Computed values

Formula	Symmetry	System	Theory	Remark	Result	lab value
Co2FeIn	Fm-3m	on the lattice of Co2FeAl	LDA	-	calculated VBM–CBM gap 0.00 eV	-
Ti3NiSi4	Pm	+0.75% biaxial strain in the (001) plane	GGA-PBEsol	-	density of electronic states g(E) within roughly 0.2 eV on either side of the Fermi level 0.488 states/eV per atom; strain energy per atom 0.636 meV atom⁻¹; mean in-plane stress σ∥ (positive = tensile) 0.870 GPa	-
AuBr	-	sheet, +2% biaxial strain in its plane	r²SCAN	-	valence band maximum below the vacuum level 5.58 eV	-
Sn4C3Ge	P3m1	+1.5% biaxial strain in the (11-20) plane, other dimensions held	PW91	-	calculated VBM–CBM gap 0.00 eV	-
rhombohedral Na2TaAsO6	R-3, no. 148	-	r²SCAN	-	formation energy per atom -2.21 eV/atom	-
orthorhombic indium tantalate	Cmmm, no. 65	(100) in-plane biaxial strain of +2%	r²SCAN	-	calculated smallest valence-to-conduction band gap at the same k-point 2.907 eV	-
tetragonal Li2MgSn	P4/mmm, no. 123	-	r²SCAN	-	frequency of the lowest Γ-point optical mode (negative values denote imaginary frequencies) 123.7 cm-1	-
Sn2NF4Cl	Pmmm	-	GGA-PBEsol	-	mean atomic volume 20.2 Å3/atom	-
In2GaAl4P7	Imm2	-	LDA	doubtful	CBM effective mass 0.38 m_e	-
Rh2NiCu2	Immm	-	SevenNet-0 (machine-learned potential)	-	formation energy per atom 0.05 eV/atom	-
rhombohedral ScTe2Bi3Se	R3m, no. 160	-	vdW-DF-C09	-	density of electronic states g(E) within roughly 0.2 eV on either side of the Fermi level 0.524 states/eV per atom	-
orthorhombic Ge5Si	Imm2, no. 44	biaxially strained by +1.5% in the (001) plane, cell otherwise fixed	PET-OMAD-S (machine-learned potential)	-	strain energy per atom 4.747 meV atom⁻¹; mean in-plane stress σ∥ (positive = tensile) 2.204 GPa	-
Cu6PbSb	P4/mmm	-	vdW-DF2	doubtful: it includes the strain energy of another functional's geometry	formation energy per atom 0.36 eV/atom	-
FeCo2Ga	Cmmm	+3% biaxial strain in the (001) plane	r²SCAN	-	magnetic moment per atom 1.33 Bohr magnetons per atom	unstrained FeCo2Ga (Fm-3m): saturation moment per atom = 1.29 μB
ScInN2	P4/mmm	-	GGA-PBE	-	cell length a 3.255 Å; unit-cell parameter c 4.659 Å; mass per unit volume 6.317 g/cc; average nearest-neighbor distance 2.302 Å; minimum distance from In to its nearest neighbors 2.302 Å; d_max from In to its first coordination shell 2.329 Å	-
SnGeS2	P4/mmm	-	PET-OMAD-S (machine-learned potential)	-	bulk modulus 68 GPa	-